Calculated properties

formula	space group	case	experimental value	functional	remark	ionisation energy [eV]
Ga₄In₂S₃Se₃	-	2D slab	-	RPBE	doubtful	5.88
InN₃Sc₂	#164	(101̄0) face, 11.1 Å slab	-	HSE06	-	4.01
In3P2As	Imm2	(010) surface, 19.2 Å film	-	PBE	-	5.01
AlBN₂	-	(112̄0)-oriented slab, approximately 7 Å thick	-	HSE06@PBE	-	5.83
Hf₂S₆Zr	#12	2D slab, thickness 1 layer	-	PBE	-	6.63
AlGaO₆Te	#113	(100) face, 9.1 Å slab	-	PBE	-	7.77
GeSi₄Sn	#44	(100) face, slab thickness 6.0 Å, H-passivated	-	MS2	-	4.87
Ge₂SSe	-	2D slab	-	optB86b-vdW	-	4.50
WSSe	-	neutral W vacancy in a sheet, 36-atom cell	-	r2SCAN	doubtful	5.17
IPZn₂	#160	2D slab, 2-layer stack	-	HSE06+D3(BJ)	doubtful	4.45
MgO₃Si	#161	(112̄0) face, 9.8 Å slab	-	PBEsol	-	6.44
YScN2	P4/nmm	(100) surface, 10.1 Å film	-	r2SCAN	-	3.06
Cd3ZnS2Se2	Cm	(010) surface, 10.4 Å film	-	PBE	-	5.79
CSn	-	2D slab	-	PBE+SOC	-	4.50
MoS2	-	sheet	-	RPBE	-	5.86
Al₂NP	#156	(112̄0) face, 6.9 Å slab	-	LDA	-	5.43
BiLi₂NbO₆	#148	(112̄0) face, 10.4 Å slab	-	PBE	-	7.12
O₂Ti(B)	-	(100) face, 11.7 Å slab	TiO2 (anatase, I41/amd): ionisation energy = 7.3 eV (valence band maximum relative to vacuum)	HSEsol	-	8.63
GeMgP₂	#33	(010) face, 12.2 Å slab	-	HSE06	-	5.96
B1 FRb	-	(001) face, 11.5 Å slab	-	PBE	-	5.68
skippenite (Bi₂Se₂Te)	#166	2D slab, 2-layer stack	-	r2SCAN	-	5.71
WSTe	Cm	sheet, 1 layer	-	optB88-vdW	doubtful	4.85
LaLuO₃	#11	(010) face, 7.5 Å slab	-	PBE	doubtful: the cells may differ in a second way, such as a distortion that only some of them made, so their differences needn't come from the stated change	4.21
BiInSb₂Te₆	#8	2D slab, 2-layer stack	-	PBE+D3(BJ)	doubtful	4.74
beta-OPb	-	2D slab, 3-layer stack	-	LDA	-	5.05
Pt₃S₂Se₄	#12	2D slab, 2-layer stack	-	PBE+D3(BJ)	-	5.01
Al3As2Sb	Imm2	(100) surface, 4.1 Å film	-	HSE06	-	5.92
1T-PtSe₂	-	2D slab, thickness 1 layer	-	PBE	-	5.56
Al₂As₂BSb	#44	(100) face, 3.9 Å slab	-	PBE+D3(BJ)	-	5.36
GeO₄Si	#18	(010) face, 4.7 Å slab	-	MS2	-	7.98
S₃SeW₂	-	2D slab	-	revPBE	doubtful	5.16
SiSn	#51	(001) face, slab thickness 6.1 Å, H-passivated	-	PBE	-	5.06